At the WC level, Al2Se3 [Imm2] shows a hole mass (harmonic mean over directions) of 0.896 m_e. At the TASK level, LaCr2AlO6 [R3] (remark: not the ground state; doubtful) shows a hole mass (harmonic mean over directions) of 3.113 m_e. According to r²SCAN, tetragonal InVO₄ [#88] (+3% shear deformation between [100] and [001]) (remark: doubtful) has a hole mass (harmonic mean over directions) of 1.893 m_e. According to r2SCAN+rVV10, monoclinic C₂₈H₂₂O₂S₄ [#14] (at a pressure of 1.5 GPa) (remark: doubtful: the cell isn't fully relaxed) has a hole mass (harmonic mean over directions) of 1.307 m_e. At the LDA level, chalcopyrite CuAlSe2 [I-42d] (-1.5% biaxial strain in the (100) plane) shows a hole mass (harmonic mean over directions) of 0.356 m_e, an energy relative to the unstrained cell of 2.521 meV/atom and a mean in-plane stress, positive in tension of -1.290 GPa. At the SCAN level, rhombohedral RbBrF₂ [#166] (with the lattice vectors of CsBrF₂) (remark: doubtful: it relaxed to a cell whose proportions differ from the given one's by over 8%) shows a hole mass (harmonic mean over directions) of 4.023 m_e. According to mBJ, tetragonal CsKNa₂Mg₄As₄ [#107] (remark: doubtful) has a hole mass (harmonic mean over directions) of 0.787 m_e. At the PBEsol+D3 level, orthorhombic InGaS₃ [#36] (biaxial ε∥ = +2.4%, (010) plane) (remark: doubtful) shows a hole mass (harmonic mean over directions) of 0.777 m_e. At the LDA level, triclinic C₂₂H₁₂N₂O₂S [#2] (at a pressure of 1 GPa) (remark: doubtful) shows a hole mass (harmonic mean over directions) of 5.437 m_e. According to optB86b-vdW, monoclinic C₅FeO₅ [#15] (remark: doubtful) has a hole mass (harmonic mean over directions) of 6.773 m_e. According to r²SCAN, monoclinic IrN₂ [#14] (biaxial ε∥ = -0.75%, (100) plane) has a hole mass (harmonic mean over directions) of 0.398 m_e and a mean in-plane stress, positive in tension of -7.219 GPa. At the WC level, rhombohedral CsAlS₂ [#166] shows a hole mass (harmonic mean over directions) of 0.601 m_e.